Computed values

compound  symmetry  case  functional  ΔE_N (RPBE) [eV]
Al4Co5Mn (110) surface  P4/mmm  -  RPBE  -1.16
Sb3Sc4Se (01-18) surface  R-3m  -  RPBE  0.39
Sc2Zn3Si  Pmc21  (011) surface  RPBE  -1.41
Cu4Ge4HfY2 (011) surface  Immm  -  RPBE  0.11
Y8C5  C2/m  (20-1) surface  RPBE  -1.32
CrNiP (210) surface  Pnma  -  RPBE  0.76